Computed values

RbAg2Cl3, film with its surfaces parallel to the (010) planes, about 8 Å thick (on the ordered crystal's own axes), with Au for the outermost Ag / HISS / calculated Eg 2.74 eV
ZrNi6Al (P4/mmm) / r2SCAN / DOS near EF (about ±0.4 eV) 0.696 states/eV per atom
L12 CrPt3 (1 1 1) (Pm-3m), 8.9 Å film / HSE06 / calculated Eg 0.00 eV
TiMn2O6 (P-31m) / MACE-MPA-0 (machine-learned potential) (remark: not the ground state) / Hill-averaged shear modulus GH 97.83 GPa / Young's modulus (Voigt–Reuss–Hill average) 250.1 GPa / C11 326.3 GPa / C12 125.5 GPa / C13 134.1 GPa / C33 258.9 GPa
Y5SnSi2 (I4/mcm), neutral Vac_Sn, 32-atom cell / optPBE-vdW / DOS near EF (about ±0.4 eV) 1.071 states/eV per atom
LaPdGa4 (1 1 0) (Cmcm), 4.2 Å film / PBEsol (remark: doubtful) / DOS near EF (about ±0.2 eV) 0.603 states/eV per atom
Heusler YPd2Sn / r2SCAN+SOC / E_form -0.89 eV per atom
NiSe2V2O10 (P-1) / PBEsol / calculated maximum gap around the Fermi energy 0.679 eV / calculated highest occupied to lowest unoccupied eigenvalue gap 0.679 eV
lanthanum scandate (P-6m2), neutral Vac_La, 45-atom cell / BEEF-vdW / total magnetic moment per cell 2.985 μB / max. atomic spin moment ms 0.120 μB
α-arsenic(III) telluride (C2/m), vanadium atom occupying a Te lattice site (site 1 of 3), 5.56% V / LDA (remark: doubtful: the moment doesn't fit the electron count, so bands are partly filled on this k-mesh) / total magnetic moment per cell 2.832 μB / max. atomic spin moment ms 2.063 μB
Y4ZnSe3 (I4/mmm), Cl substituting for Se (site 1 of 2), 1 in 12 / GAM (remark: doubtful: it includes the strain energy of another functional's geometry) / substitution energy 0.33 eV
Ta3Ru (Pm-3n), Pd_Ru, 1 in 8 / HSE06 / DOS near EF (about ±0.4 eV) 0.450 states/eV per atom
Cs2TeCl4I2 (I4/mmm), (101) surface, 12.5 Å film / PET-OMat-S (machine-learned potential) / surface energy γ 0.02 J/m^2
Sr4RhAg2, film with its surfaces parallel to the (110) planes, about 13 Å thick (on the ordered crystal's own axes) / HSE06 / DOS near EF (about ±0.2 eV) 0.557 states/eV per atom
Mg5PdCu4 (1 1 0) (P4/mmm), 6.6 Å film / HSE06 / calculated Eg 0.00 eV
ordered CdS0.2Te0.8 (Cm) / N12 / calculated Eg 0.53 eV
Pd9Cu2Bi (P4/mmm), Pt_Pd (site 2 of 4), 1 in 18 / r2SCAN+rVV10 / DOS near EF (about ±0.4 eV) 0.789 states/eV per atom
ordered Zr0.5Ti0.5Te2 (P2/m), Bi_Zr, 1 in 4 / HSE06 (remark: doubtful: it includes the strain energy of another functional's geometry) / substitution energy 3.12 eV
Y3NbO7 (C2221) / OFR2 / E_form -3.49 eV per atom
ZrTi3Ni4In2Sb2 (C2) / r2SCAN / hole eff. mass (directional harmonic avg.) 0.854 m₀ / energy relative to the composition-weighted average of Ti2Ni2InSb and Zr2Ni2InSb in their I-42d forms 13.30 meV/atom
Nb4SnSe8 (0 0 1) (F-43m), 5.3 Å film / r2SCAN / surface energy γ 0.32 J/m^2
SrFeN2 (1 1 0) (P2_1/c), 8.8 Å film / HSE06 (remark: doubtful: it includes the strain energy of another functional's geometry) / surface energy γ 0.78 J/m^2
HfNbO4 (P-42_1m), neutral Vac_Nb, 24-atom cell / HSE06 (remark: doubtful: a missing or small moment may come from starting with too little spin, or none) / DOS near EF (about ±0.4 eV) 0.275 states/eV per atom
Ni3AgSn3 (0 1 0) (Cm), 8.2 Å film / PBEsol / DOS near EF (about ±0.2 eV) 0.635 states/eV per atom